Simulation summary

Task: estimate the optB88-vdW on rev-vdW-DF2 geometries result for an ordered monolayer of the alcohol C18H38O (R-OH → RO* + ½ H2, R = octadecyl) on bare Cu(111) (5.21 molecules per nm², 2 per cell) (remark: not checked against measurements; noisy by about 0.05 eV).
Answer: bare-surface work function Φ0 5.11 eV

Task: estimate the PW6B95-D3(BJ)//ωB97X-D3(BJ) result for the intermediate complex on the reactant side of the transition state for the gas-phase insertion WOF4 + SiCl2 → WO(SiCl2F)F3 (singlet state) (remark: not checked against measurements).
Answer: ΔH(298 K) relative to separated reactants -40.1 kJ/mol

Task: estimate the transition-state theory on optB88-vdW//r²SCAN+rVV10 result for the reaction OH* + EtOH → OEt* + H2O (EtOH = ethanol) on a-Ta2O5 (4.7 OH/nm²) (1.27 nm² supercell, gas pressure 10 Pa) (remark: r2SCAN+rVV10 missed its lab check on sticking probabilities; one patch of a glass that a learned potential made; the slab has a lower form).
Answer: base-10 logarithm of the per-site net rate in s⁻¹ at 150 °C, assuming no competing reactions 4.5, base-10 logarithm of the per-site net rate in s⁻¹ at 250 °C, assuming no competing reactions 4.3, base-10 logarithm of the per-site net rate in s⁻¹ at 350 °C, assuming no competing reactions 3.9 and base-10 logarithm of the per-site net rate in s⁻¹ at 450 °C, assuming no competing reactions 3.4

Q: What does ωB97X-D3(BJ) give for gaseous P(OH)⁻ (doublet, anion of: hydroxophosphorus)?
A: The P-O internuclear distance is 1.736 angstrom.

Q: What does r²SCAN+rVV10 give for one Ne atom in a-HfSiO4 (in the ring of 3 Hf, 4 Si and 7 O forming one cell's limiting constriction, whose centre lies 1.46 Å from the nearest atom of the undistorted network, shortest contact 2.32 Å for Ne···O) (remark: a learned potential made the glass; the top is approximate, as no saddle converged)?
A: The jump length across the barrier is 4.6 angstrom, the Δr_max of the glass atoms (initial to final state of the jump) is 0.2 angstrom, the migration energy Em for that individual jump from its shallower side, computed with coarser settings is 1.10 eV and the barrier height of that single hop above the lower of its two minima, at coarser numerical settings is 1.37 eV.

Task: estimate the r²SCAN on r²SCAN+rVV10 geometries result for a surface W atom (bonded to 10 W, and to Si and Cl of the adsorbate; 0.1 Å above the adsorbate-free surface's top heavy atom) beside reacted Si(nPr)Cl3 (split into C3H7Si (on W) and 3 × Cl (on W)) on pristine W(110) (adsorbed at an areal density of 0.88/nm²) (remark: other products may be lower).
Answer: ground-state Bader charge of W 0.12 e and q_Bader(W) with the core hole (hole charge included) -0.51 e

Q: What does LDA give for wurtzite Al0.75Sc0.25N with Hf on 8.33% of the cation sites and C on 8.33% of the anion sites (0 GPa, one Al32Sc12Hf4C4N44 quasirandom supercell, spatially uniform +P to −P switching through P6_3/mmc) (remark: not checked against measurements)?
A: The ferroelectric switching energy barrier is 59.4 meV per formula unit, the E_reversed − E_initial (dopants fixed in place) is 17.9 meV per formula unit and the switched charge density along c divided by two (Ps) is 99.9 μC/cm2.

Task: estimate the TASK result for Ni3Li5N3 in P-62m (remark: not checked against measurements).
Answer: combined area of the spin-up and spin-down Fermi surfaces 26.6 Å⁻², vF (Fermi-surface average) 6.61 ×10⁵ m/s and DOS at EF 0.280 states/(eV atom)

Task: estimate the ωB97X-D3(BJ) result for gaseous Ta(NtBu)H3 (name: (tert-butylimido)trihydridotantalum).
Answer: zero-point vibrational energy 3.998 eV

Task: estimate the harmonic transition-state theory on rev-vdW-DF2 result for AlH2Br* → AlHBr* + H* on Al/Sc-terminated Al3Sc(111) (remark: this method missed its lab check on barriers).
Answer: base-10 logarithm of the forward reaction rate constant in s⁻¹ at 200 °C 13.0, base-10 logarithm of the forward reaction rate constant in s⁻¹ at 300 °C 13.1, base-10 logarithm of the forward reaction rate constant in s⁻¹ at 400 °C 13.1, common logarithm of the rate constant of the back reaction in s⁻¹ per site, at 300 °C and unit coverages 9.1 and base-10 logarithm of the reactive sticking coefficient at 300 °C 0.0

Q: What does r²SCAN + Landauer transport give for the asymmetric 54.0° grain boundary (-2 -11 8)/(-4 -1 2) (Σ63) in fcc Ir (remark: this method missed its lab check; a lower structure may exist)?
A: The area-normalized resistance is 0.629 fΩ m², the ⟨R⟩, average electron reflection probability is 56.0 % and the Landauer conductance per unit area is 0.8911 ×10¹⁵ S/m².

Q: What does PBEsol give for Cu at the coincidence interface of Mo(001) with TiN(001) (one solute atom per 0.79 nm², matched at 8:9 surface cells, rotated by 45°, TiN strained by -0.7% and -0.7%) (remark: the same calculation in r2SCAN missed its lab check; an idealized interface, with no sites tried inside the TiN)?
A: The Rice-Wang change in cleavage work per impurity atom (negative when embrittling), impurity left on the TiN side of the cleaved interface is 3.46 eV.

Q: What does B2GP-PLYP-D3(BJ)//ωB97X-D3(BJ) give for dissociative electron capture by gaseous H2NCH2CH2NH2 to form the NH2CH2CH2⁻ anion and neutral NH2 (parent molecule: ethylenediamine) (remark: not checked against measurements)?
A: The reaction threshold energy from thermochemistry at 0 K is 3.37 eV.

Task: estimate the B2GP-PLYP-D3(BJ)//ωB97X-D3(BJ) result for the gas-phase ion-pair formation e⁻ + GaMe2(dmae) → GaMe2⁻ + dmae⁺ (rearranged) + e⁻ (dmae: 2-dimethylaminoethoxo) (remark: not checked against measurements).
Answer: reaction threshold energy from thermochemistry at 0 K 8.71 eV

Q: What does PBEsol give for In3 cluster adsorbed on the bare theta-TaN(0001) surface with Ta termination (lowest-energy structure found, unreacted with the surface) (remark: the same calculation in r2SCAN+rVV10 missed its lab check)?
A: The −E_form per atom of the adsorbed cluster, relative to isolated adatoms (positive = stable) is 0.31 eV, the adatom detachment energy (one atom, final state an isolated adatom) is 0.58 eV and the energy released per atom on forming the adsorbed cluster from free gas-phase atoms (positive if exothermic) is 3.64 eV.

Q: What does PBEsol ΔSCF on r²SCAN+rVV10 geometries give for a Hf atom (in C9H17HfN2O3; bonded to 2 N and 5 C, and to 2 O of the surface) of the adsorbed product of the step O-Hf(C5H5)(NMe2)2* + O3 → O-Hf(C5H5)(NMe2)(NMeCH2-OOOH)* (earlier: HfCp(NMe2)3 binds at O-H and loses NMe2 as HNMe2) on hydroxylated monoclinic HfO2(-111), with 2.3 terminal OH and 2.3 bridging OH per nm² (coverage 0.76 per nm²) (remark: its lab check passed, but had no case like this; its calibration, in a metal, may not carry over; the product may have lower forms; less sure for a transition metal in a compound)?
A: The Hf 4f7/2 BE (vs. E_vac of the adsorbate-free surface, one-point calibration to experiment) is 20.89 eV.

Task: estimate the r2SCAN result for Cl substituting for Si at the coincidence interface of tetragonal WSi2(110) with N-terminated TiN(111) (substituting on the most open Si site, one solute atom per 0.71 nm², matched at 4:9 surface cells, rotated by 0.2°, TiN strained by 1.2% and 0.4%) (remark: not checked against measurements; an idealized interface, with no sites tried inside the TiN).
Answer: E_seg relative to a substitutional site in bulk WSi2 (negative if bound) -3.14 eV

Q: What does r²SCAN with half a core hole give for an O atom (neighbours Ga at 1.87 Å (which has 4 O), Ga at 1.93 Å (4 O), Ga at 1.93 Å (4 O)) in amorphous InGaZnO4 (undefected host, quenched structure no. 3, broadening width 1 eV, energies corrected to reproduce the experimental peak in ZnO) (remark: such values missed their lab check; a learned potential made the glass)?
A: The oxygen K-edge photoabsorption onset (defined by σ reaching 0.25 Mb) is 533.05 eV, the absorption-weighted mean photon energy ⟨E⟩ at the O K edge from 528 to 548 eV is 539.14 eV, the O K-edge NEXAFS peak position (1st of 3) is 535.5 eV, the O K-edge absorption peak energy (2nd of 3 peaks) is 540.7 eV and the energy position of peak 3 of 3 in the O K-edge absorption spectrum is 544.9 eV.

Task: estimate the RPBE on r²SCAN geometries result for an extra K atom in amorphous TaN (relaxed from the largest voids, mean over sites) (remark: not checked against measurements; a learned potential made the glass; the glass settled further at some sites).
Answer: dissolution energy relative to bulk K 2.43 eV

Q: What does PBE0-D3(BJ)//ωB97X-D3(BJ) give for the gas-phase electron–ZrCl2I collision process yielding the ZrCl2⁺ fragment ion, a neutral I atom and 2 free electrons (remark: not checked against measurements)?
A: The reaction threshold energy from thermochemistry at 0 K is 11.00 eV.

Q: What does TASK give for H interstitial close to the Si(001)/HfO2 interface (7.9 Å into the Si from interface 2, the lower (001) face of Si against HfO2, bonded to 2 Si at charge +1, bonded to 1 Si at charge -1) (remark: one site in one model; its depth differs with its charge; the same calculation in HSE06 missed its lab check)?
A: The effective U for charge state 0 is -0.04 eV.

Task: estimate the r²SCAN with HSE06 band edges result for interstitial Si in alpha-Al2O3 in R-3c (remark: a lower state may be missing).
Answer: most positive thermodynamically stable charge state 4 e

Q: What does PBE0-D3(BJ)//ωB97X-D3(BJ) give for the gas-phase dissociative electron attachment e⁻ + GaClI → GaCl + I⁻ (remark: not checked against measurements)?
A: The reaction threshold energy from thermochemistry at 0 K is -1.93 eV.

Task: estimate the r2SCAN result for non-polar orthorhombic (Pbcn) HfO2 with Ga on 12.5% of the cation sites and Ta on 12.5% of the cation sites (stress-free, one quasi-random Hf24Ga4Ta4O64 cell) (remark: not checked against measurements).
Answer: total energy relative to the ferroelectric orthorhombic phase (Pca21) -35.6 meV per formula unit